We ran GGA-PBEsol on a neutral missing Si atom (V(Si)) in hexagonal AuC₂Nb₄Si (space group #187) (32-atom cell) and found that its average DOS within approximately ±0.4 eV of the Fermi level is 0.469 states/eV per atom.
When a substitutional N impurity at the O site (N(O)) in monoclinic AgCu₂O₄ (space group #15) (1 in 16) is calculated with GGA-PBEsol, the average DOS within approximately ±0.4 eV of the Fermi level is 0.390 states/eV per atom.
When the (112̄0) surface of trigonal Cl₆CsInZn (space group #149) (9.7 Å film) is calculated with r²SCAN, the VBM depth below vacuum is 7.58 eV.
When the (100) surface of tetragonal CaSi₂Zn₂ (space group #139) (4.2 Å film) is calculated with r2SCAN+D3(BJ)-ATM, the E_vac − E_F is 3.57 eV.
We ran SOGGA on neutral Al on the Zn site (Al(Zn)) in orthorhombic AlO₄VZn (space group #74) (28-atom cell) and found that its average DOS within approximately ±0.4 eV of the Fermi level is 0.296 states/eV per atom, its spin polarisation near the Fermi level is 98.77 %, its total spin moment per cell is 9 μB and its largest single-site spin moment (m_max) is 2.039 μB.
When trigonal C₄HfSi₂Ta (space group #156) is calculated with rMS-RPBEl, the average DOS within approximately ±0.2 eV of the Fermi level is 0.365 states/eV per atom.
When monoclinic HfTe₆VZr (space group #8) is calculated with MACE-MPA-0 (machine-learned potential) (remark: doubtful: it includes the strain energy of another functional's geometry), the E_mix (ref. Zr₂VTe₆ and Hf₂VTe₆, both C2/m) is 1.019 meV per atom.
We ran r2SCAN+D3(BJ)-ATM on trigonal O₆SnTi₂ (space group #162) and found that its ΔH_f is -2.83 eV per atom.